{"compound": "reactant complex (RC) for ZrF4 + (CH3)2NNH2 → Zr(CH3N(CH3)NH)F3 + HF (protolysis, gas phase)", "system": "2S+1 = 1", "method": "PBE0-D3(BJ)//ωB97X-D3(BJ)", "remark": "not checked against measurements", "ΔH(298 K) relative to separated reactants [kJ/mol]": -99.5}
{"compound": "hydroxylated (-111)-oriented monoclinic HfO2 surface with 2.3 × 10¹⁴ terminal and 2.3 × 10¹⁴ bridging OH per cm²", "system": "band of the bend of OH bonded to Al and Hf (the higher in wavenumber of 2 such; one mode per cell) at the reacting site after the step O-H* + AlEt3 → O-AlEt2* + C2H6, cell area 1.3 nm²", "method": "rev-vdW-DF2", "remark": "such values missed their lab check in r2SCAN+rVV10; the product may have lower forms", "harmonic wavenumber [1/cm]": 944}
{"compound": "β-Si3N4", "space_group": "No. 176", "system": "Si-on-N antisite complexed with C incorporated on the N sublattice (Si_N–C_N), ground-state configuration in each charge state", "method": "DFT-HSE06", "remark": "not checked against measurements", "Ω_rel at q = 0 [Å3]": 18.4, "dE_f/dε for biaxial strain in the (001) plane, tension positive, q = 0 [meV/%]": -744, "strain derivative of the defect formation energy under uniaxial tension along [100], charge state 0 [meV/%]": -214}
{"compound": "a-SiO2 with a free-OH surface coverage of 1.4 groups/nm²", "system": "etch step (*O)3Si(OH) + HF(g) + NH3(g) → (*O)2SiF(OH) + *OH + NH3(g) (HF breaking the Si-O back bond, with NH3 as the proton's relay), reaction site: Si, initial bonds to O: 1.62, 1.64, 1.64 and 1.66 Å, bond broken: 1.66 Å, cell area: 1.45 nm²", "method": "transition-state theory on RPBE//r²SCAN+rVV10", "remark": "r2SCAN+rVV10 missed its lab check on barriers; a higher saddle may lie on the way; one patch of a glass that a learned potential made; one site of one small amorphous model; the barrier may be largely the molecule's release from another site; the saddle may be that of another motion; the surface is metastable, as it has a lower form", "log₁₀[k(25 °C)/s⁻¹] for reaction from the adsorbed complex": -8.8, "log₁₀[k(250 °C)/s⁻¹] for reaction from the adsorbed complex": 0.7, "log₁₀[k(600 °C)/s⁻¹] for reaction from the adsorbed complex": 5.7}
{"compound": "4H-SiC", "space_group": "No. 186", "system": "Be incorporated on the C sublattice (Be_C), 4H polytype, charge -1, C1 but nearly C3v symmetry, local vibrational mode: the only one, in a phonon gap", "method": "DFT-r2SCAN", "remark": "its lab check passed, but had no case like this", "harmonic wavenumber [1/cm]": 673}
{"compound": "α-Al2O3", "system": "Co incorporated on the Al sublattice (Co_Al), charge -2, spin 1, about C3 symmetry, nucleus: Co with 6 O at 2.04 to 2.18 Å, part of the defect and with the most spin", "method": "PBEsol on HSE06 geometries", "net spin within the atom's Voronoi cell [electrons]": 1.826}
{"compound": "monoclinic ZrO2", "space_group": "P21/c", "system": "Al on Zr's site next to La on Zr's site, charge -1, spin 1/2, about C1 symmetry, nucleus: Al with 6 O at 1.86 to 2.16 Å, part of the defect, 1.88 Å from the atom with the most spin", "method": "DD-PBE0 on HSE06 geometries", "remark": "this charge is never the stable one", "²⁷Al quadrupolar coupling constant [MHz]": -3.85, "net spin within the atom's Voronoi cell [electrons]": -0.004}
{"compound": "a-In–Ga–Zn–O with cation ratio In:Ga:Zn = 3:2:1", "system": "O atom (bonded to 3 In and 1 Zn; 3.04 Å from the defect) at interstitial H (charge -1; as H on metal; nearest metals In at 1.8 Å, Ga at 2.5 Å, Zn at 2.7 Å, In at 3.0 Å and Ga at 3.1 Å)", "method": "LAK on r²SCAN geometries", "remark": "such values missed their lab check; a learned potential made the glass; usually not the lowest form at this charge", "¹⁷O quadrupolar coupling constant C_Q [MHz]": 3.52}
{"compound": "Rh interstitial in a-Zr2Al2O7", "system": "E_F − E_VBM = E_g/2", "method": "PBEsol on r²SCAN geometries", "remark": "not checked against measurements; a learned potential made the glass", "thermodynamically stable charge state [e]": 1}
{"compound": "the gas-phase dissociative electron attachment e⁻ + SbH(iPr)2 → SbH(iPr) + iPr⁻", "method": "ωB97M-V//ωB97X-D3(BJ)", "remark": "not checked against measurements", "thermochemical threshold E_th(0 K) [eV]": 2.46}
{"compound": "TaC", "space_group": "No. 225", "system": "In incorporated on the C sublattice (In_C)", "method": "PBEsol on r²SCAN geometries", "remark": "not checked against measurements", "heat of solution of indium (references: bulk In, diamond-phase carbon) [eV]": 8.14}
{"compound": "bare Ta(110)", "system": "ordered monolayer of the alcohol C12H26O (R-OH → RO* + ½ H2, R = dodecyl), 5.21 molecules per nm², 2 per cell", "method": "rev-vdW-DF2", "n(gauche) for the tail bonds [per cell]": 0, "mean molecule–substrate bond count [per molecule]": 3, "average O(molecule)–Ta(surface) bond distance [Å]": 2.23}
{"compound": "reaction Ir(C2H4)2(acac)* → Ir(C2H4)2* + acac* on Ir(211) precovered with 2.2 Si per nm²", "system": "1.82 nm² cell, acac: acetylacetonate", "method": "optB88-vdW//rev-vdW-DF2", "remark": "the same calculation in rev-vdW-DF2 missed its lab check on clean surfaces' barriers; the clean surface's value is doubtful; it binds differently on the clean surface", "ΔΔE_TS (covered − clean, each vs. gas phase) [eV]": 0.14}
{"compound": "amorphous oxide of Ga and Zn in the atomic ratio 5:1", "system": "Ga atom (with a share of the trapped electrons; neighbours O at 1.92, 1.95 and 2.04 Å; nearest metal Ga at 2.52 Å; 1.59 Å from the defect) at an O vacancy (charge 0; the missing O was bonded to 2 Ga and 1 Zn; nearest metals Ga at 1.2 Å, Ga at 1.6 Å, Zn at 2.5 Å, Ga at 3.1 Å and Ga at 3.3 Å)", "method": "LAK ΔSCF on r²SCAN geometries", "remark": "not checked against measurements; a learned potential made the glass", "Ga 2p core-level binding energy shift relative to the Ga average in the defect-free film [eV]": -0.03}
{"compound": "Ge–Ge oxidation in Ge(OH)3–GeH3 (Ge cluster model) by ClO⁻(aq)", "system": "1 M etchant, 3 extra explicit solvent waters, competing path to the lowest found, oxidation in multiple steps", "method": "ωB97M-V/C-PCM//B3LYP-D4", "remark": "this method missed its lab check; only the oxidant's O transfer was searched, and its Cl transfer may be much faster; ωB97M-V's barriers for Ge and SiGe are far above those from measured etch rates", "Gibbs free energy barrier at 25 °C (largest rise from the reactants or any preceding minimum) [kJ/mol]": 66.1}
{"compound": "adsorbed HCOO on Ru(0001) bearing 1.3 preadsorbed 1,5-cyclooctadiene (cod) molecules per nm²", "system": "1.59 nm² cell, cod: 1,5-cyclooctadiene", "method": "optB88-vdW//rev-vdW-DF2", "remark": "the same calculation in rev-vdW-DF2 missed its lab check on clean surfaces", "formation energy (gas-phase references: H2O, CH4, H2) [eV]": 0.56}
{"compound": "reaction MoH2(EtCp)2* → MoH2(cyclo[C(CHCH3)CHCHCHCH])(EtCp)* + H* on Mo(110) precovered with 9.1 H per nm²", "system": "surface cell area 1.75 nm²", "method": "harmonic transition-state theory on RPBE//rev-vdW-DF2", "remark": "may be too fast, as any rise to the separated fragments isn't counted", "log10 of the unblocked reaction probability per gas-surface encounter at 300 °C (no blocking by the layer)": 0.0}
{"compound": "wurtzite AlN", "system": "H interstitial complexed with Be incorporated on the Al sublattice (H_i–Be_Al), charge 0, atom: N with 1 Be at 1.72 Å and 3 Al at 1.89 Å, 1.7 Å from the defect", "method": "DFT-r2SCAN", "QTAIM atomic charge of N in the ground state [e]": -2.40, "defect-induced change in the Bader charge on nitrogen [e]": 0.00}
{"compound": "reaction Si2H6* → 2 SiH3* on Ni/Si-terminated NiSi(111) precovered with 1.3 iPr-amd per nm²", "system": "1.54 nm² cell, iPr-amd: N,N'-diisopropylacetamidinate", "method": "harmonic transition-state theory on optB88-vdW//rev-vdW-DF2", "remark": "the same calculation in rev-vdW-DF2 missed its lab check on clean surfaces' barriers; any barrier to entering the layer is left out", "log10 of the unblocked reaction probability per gas-surface encounter at 300 °C (no blocking by the layer)": -6.9}
{"compound": "Ag interstitial in a-Si4O5N2", "system": "charge state q = +1, lowest-energy site per supercell, averaged over supercells", "method": "DFT-r2SCAN", "remark": "this method missed its lab check; a learned potential made the glass", "distance from Ag to its nearest neighbor [Å]": 2.25}
{"compound": "otherwise H-passivated Ge(110) surface", "system": "reaction GeH3SiH3(g) → GeH2SiH3* + H* (dissociative adsorption) at two bonded surface atoms (bare Ge and bare Ge), 1.36 nm² surface cell", "method": "rev-vdW-DF2//r²SCAN+rVV10", "remark": "not checked against measurements", "adsorption energy before reaction, E(adsorbed) − E(separated) [eV]": -0.38, "reaction energy relative to the separated reactants [eV]": -1.43}
{"compound": "initially bare InP(110), after adsorbing 4.1 Br per nm²", "system": "reaction 1/2 Br2(g) → Br(surface), 1.47 nm² cell", "method": "rev-vdW-DF2//r²SCAN+rVV10", "remark": "r2SCAN+rVV10 missed its lab check on metals; a rebuilt layer, which a real surface needn't reach", "average reaction energy from zero to this coverage [eV]": -1.64, "ΔE_r averaged over the coverage interval starting at 2.7 nm⁻² and ending at this coverage [eV]": -1.61}
{"compound": "amorphous Ga-Zn oxide (Ga:Zn = 1:5)", "system": "Zn atom (bonded to 4 O; 3.53 Å from the defect) at an O vacancy holding one H (charge +1; as H on metal; the missing O was bonded to 4 Zn; nearest metals Zn at 1.6 Å, Zn at 2.0 Å, Zn at 2.1 Å, Zn at 2.9 Å and Zn at 3.5 Å)", "method": "HSE06 on r²SCAN geometries", "remark": "such values missed their lab check; a learned potential made the glass", "⁶⁷Zn quadrupole coupling C_Q (eQV_zz/h) [MHz]": 14.5}
{"compound": "amorphous oxide of In and Zn in the atomic ratio 2:1", "system": "O atom (bonded to 3 In and 1 Zn at 2.03 to 2.34 Å), no defects, quench #8", "method": "r²SCAN with semicore states", "remark": "such values missed their lab check; a learned potential made the glass", "¹⁷O quadrupolar coupling constant C_Q [MHz]": 3.02}
{"compound": "Co", "space_group": "Fm-3m", "system": "solute Sn on the (111) surface, unreconstructed, with the B step (close-packed, with a triangular microfacet), on the vicinal (332) surface with terraces 11.3 Å wide, one Sn per 7.3 Å of step, with Sn in place of a top-layer Co atom in the terrace's middle", "method": "RPBE on rescaled PBEsol geometries", "μ(Sn) [μB]": 0.1}
{"compound": "gaseous RuF2Cl", "system": "name: chlorodifluororuthenium", "method": "binary-encounter-Bethe (BEB) theory on G0W0 levels//ωB97X-D3(BJ)", "remark": "not checked against measurements", "electron-impact TICS at 12 eV [Å²]": 0.160, "electron-impact TICS at 15 eV [Å²]": 1.06, "electron-impact TICS at 20 eV [Å²]": 3.30, "electron-impact TICS at 30 eV [Å²]": 6.61, "electron-impact TICS at 50 eV [Å²]": 9.60, "electron-impact TICS at 70 eV [Å²]": 10.6}
{"compound": "amorphous oxide of In and Ga in the atomic ratio 1:2", "system": "Ga atom (bonded to 4 O at 1.80 to 1.89 Å), no defects, quench #5", "method": "LAK on r²SCAN geometries", "remark": "such values missed their lab check; a learned potential made the glass", "⁷¹Ga C_Q [MHz]": -17.6}
{"compound": "amorphous oxide of In and Zn in the atomic ratio 1:2", "system": "In atom (neighbours O at 2.08, 2.10, 2.11 and 2.16 Å; H at 1.83 Å; nearest metal Zn at 2.85 Å; 1.83 Å from the defect) at interstitial H (charge -1; as H on metal; nearest metals In at 1.8 Å, Zn at 1.9 Å, Zn at 2.1 Å, In at 2.9 Å and In at 2.9 Å)", "method": "r²SCAN ΔSCF", "remark": "not checked against measurements; a learned potential made the glass; usually not the lowest form at this charge; without the cell's charged background, about 0.2 eV higher per unit of positive charge", "In 3d core-level binding energy shift relative to the In average in the defect-free film [eV]": -0.33}
{"compound": "Ni2Al3 film grown by thermal ALD from successive Ni(CH2CHCH2)2, Al(CH3)3 and H2 exposures, in that order, on Al-terminated Ni2Al3(10-11)", "system": "doses: 10 Pa for 2 s then 100 Pa for 10 s then 100 Pa for 10 s, with 5 s purges", "method": "a mean-field microkinetic model on optB88-vdW//rev-vdW-DF2 (worse than guessing on published processes)", "remark": "this model missed its lab check; growth from the precursor alone may be false; the precursor already loosens a ligand as it lands; the model has no sink for the precursor's carbon, so any that stays limits growth; self-limited growth, with solid C favoured", "net growth per cycle (GPC) of Al at 300 °C [atoms/nm²]": 1.3, "net growth per cycle (GPC) of Ni at 300 °C [atoms/nm²]": 1.1}
{"compound": "zircon (ZrSiO4)", "system": "silicon–oxygen divacancy (V_Si–V_O), charge -3, spin 1/2, about Cs symmetry, nucleus: Zr with 7 O at 2.00 to 2.36 Å, 3.71 Å from the atom with the most spin", "method": "r²SCAN on HSE06 geometries", "remark": "hardly checked against measurements for such a metal; the orbital term is left out, and may be large; the isotropic part lacks core polarization; in a test radical the isotropic part was over 25% off the all-electron value", "⁹¹Zr anisotropic hyperfine coupling constant b (A∥ = a + 2b) [MHz]": -7.84}
{"compound": "amorphous In-Ga-Zn oxide (In:Ga:Zn = 2:1:3)", "system": "O atom (bonded to 1 In, 1 Ga and 1 Zn; 3.98 Å from the defect) at an O vacancy holding one H (charge -1; as H on metal; the missing O was bonded to 1 In and 2 Zn; nearest metals Zn at 1.2 Å, In at 1.8 Å, Zn at 2.0 Å, Zn at 3.2 Å and Zn at 3.3 Å)", "method": "DFT-r2SCAN", "remark": "such values missed their lab check; a learned potential made the glass; it may ionize in a larger cell; metals trap two of the electrons, and in HSE06 such forms are almost never as stable as charge +1", "¹⁷O quadrupolar coupling constant C_Q [MHz]": 5.14, "quadrupolar asymmetry parameter η_Q": 0.47}
{"compound": "Cu replacing W at the coincidence heterointerface of the tetragonal polymorph of WSi2, (110) face, and the Ta-terminated (0001) face of WC-prototype TaN", "system": "0.71 nm² of interface per solute atom, surface cell ratio 4:9, relative rotation 0.2°, residual TaN strain 3.1% / 2.3%", "method": "DFT-r2SCAN", "remark": "not checked against measurements; an idealized interface, with no sites tried inside the TaN; the host has moments that may be an artifact; the conductor would break within itself first", "surface segregation energy from a substitutional site in bulk WSi2 to the TaN fracture surface (negative if favorable) [eV]": -2.07}